Computed values

cubic rocksalt (B1) ZnS with 41.7% calcium substitution on the cation sublattice, stress-free, one quasi-random Zn28Ca20S48 cell by HSE06 on r²SCAN+rVV10 geometries (remark: the same calculation in r2SCAN+rVV10 missed its lab check) => total energy difference with respect to the wurtzite phase 105.9 meV per formula unit
zinc and tin co-doped GaN, hexagonal BN-like polymorph with planarity enforced, 4.17% and 4.17% of cation sites respectively, stress-free, one quasi-random Ga44Zn2Sn2N48 cell by HSE06 on r²SCAN+rVV10 geometries (remark: not checked against measurements) => total energy difference with respect to the wurtzite phase 462.8 meV per formula unit
layered hexagonal (held flat) GaN with Be on 4.17% of the cation sites and Ti on 4.17% of the cation sites, stress-free, one quasi-random Ga44Be2Ti2N48 cell by LDA (remark: not checked against measurements) => total energy difference with respect to the wurtzite phase 429.4 meV per formula unit
rock salt Al0.75Sc0.25N with P on 2.08% of the anion sites, stress-free, one quasi-random Al36Sc12PN47 cell by r2SCAN (remark: the same calculation in r2SCAN+rVV10 missed its lab check) => total energy difference with respect to the wurtzite phase 254.7 meV per formula unit
ZnO in the flat-layer P6_3/mmc-type hexagonal structure (planarity imposed), 4.17% of cation sites occupied by Co, stress-free, one quasi-random Zn46Co2O48 cell by LDA (remark: not checked against measurements; a structure has almost no gap, so the k-mesh may be too coarse) => total energy difference with respect to the wurtzite phase 123.2 meV per formula unit
layered hexagonal (held flat) AlN with Zn on 4.17% of the cation sites and Sn on 4.17% of the cation sites, stress-free, one quasi-random Al44Zn2Sn2N48 cell by PBEsol (remark: not checked against measurements) => total energy difference with respect to the wurtzite phase 215.4 meV per formula unit
rock salt Al0.75Sc0.25N with As on 2.08% of the anion sites, stress-free, one quasi-random Al36Sc12N47As cell by HSE06 on r²SCAN+rVV10 geometries (remark: the same calculation in r2SCAN+rVV10 missed its lab check) => total energy difference with respect to the wurtzite phase 230.3 meV per formula unit
rock salt Al0.67Sc0.33N with Hf on 2.08% of the cation sites and C on 2.08% of the anion sites, stress-free, one quasi-random Al31Sc16HfCN47 cell by PBEsol (remark: the same calculation in r2SCAN+rVV10 missed its lab check) => total energy difference with respect to the wurtzite phase 23.3 meV per formula unit